Formula & Space group & Case & Method & Remark & Result \\
\hline
amorphous In-Zn oxide (In:Zn = 1:3) & - & O atom (bonded to 2 In and 2 Zn; 2.94 Å from the defect) at interstitial H (charge -1; as H on metal; nearest metals Zn at 1.6 Å, Zn at 1.9 Å, In at 2.7 Å, Zn at 2.9 Å and Zn at 2.9 Å) & LAK on r2SCAN geometries & such values missed their lab check; a learned potential made the glass; usually not the lowest form at this charge; includes a lasting rearrangement of the glass & ¹⁷O C_Q 1.79 MHz \\
InAl7N8 & Cm & Zn on In's site, an ordered alloy & r²SCAN & - & nearest-neighbour Zn–N distance, charge state 0 1.96 Å; Zn off-site displacement, q = 0 0.08 Å; nearest-neighbour Zn–N distance, charge state -1 2.01 Å; Zn off-site displacement, q = -1 0.01 Å \\
HfO$_2$ (Pca2₁) doped with Ce at 12.5% of the cation sublattice & - & (001) film, in-plane biaxial strain 0%, a single quasi-random Hf$_{28}$Ce$_4$O$_{64}$ configuration & r²SCAN & not checked against measurements & a 5.289 Å; b lattice parameter 5.085 Å; c 5.121 Å \\
anatase TiO$_2$ supercell of 16 formula units with 1 Al substituting for Ti and 1 F for O & - & minimum-energy configuration among those sampled, fully optimized, Pm symmetry, axes as in undistorted anatase, ordered a ≤ b & PBEsol & the same calculation in PBEsol on the r2SCAN+rVV10 structure missed its lab check & electronic contribution to the permittivity along a 6.41; high-frequency dielectric constant along b 6.52; ε$_∞$ (E ∥ c) 5.92 \\
gaseous Cr(acac)⁺ & - & cation of: (acetylacetonato)chromium & ωB97M-V//ωB97X-D3(BJ) & - & GS spin multiplicity 5 \\
clean Mo(110) & - & MoCl5 adsorbed on a full inhibitor layer of trimethoxy(propyl)silane (bound by Si(nPr)(OMe)3 → SiC5H13O2* + CH2O* + ½ H2; 2.0 per nm²), less one molecule per cell,, 1.54 nm² of surface per supercell & r2SCAN+rVV10 & - & shortest distance from the molecule's Cl to the surface's Mo 2.52 Å; shortest Mo–Mo distance between the molecule and the surface 2.53 Å; precursor Mo height above the top non-hydrogen atom of the undisturbed layer -3.2 Å; net Bader charge of the adsorbed molecule -2.09 e \\
Cl adatom on Si-terminated tetragonal MoSi$_2$(112) & - & - & detailed balance with unit sticking on r2SCAN+rVV10//rev-vdW-DF2 & the same calculation in rev-vdW-DF2 missed its lab check on binding energies & log10(k$_{des}$/s⁻¹) at 200 °C -26.7; log10(k$_{des}$/s⁻¹) at 300 °C -19.6; log10(k$_{des}$/s⁻¹) at 400 °C -14.6 \\
OCH$_2$CF$_3$⁻ loss from HfCl$_3$(OCH$_2$CF$_3$)⁻ to form HfCl$_3$ in the gas phase & - & - & ωB97M-V//ωB97X-D3(BJ) & not checked against measurements & E$_{diss}$ at 0 K 3.87 eV \\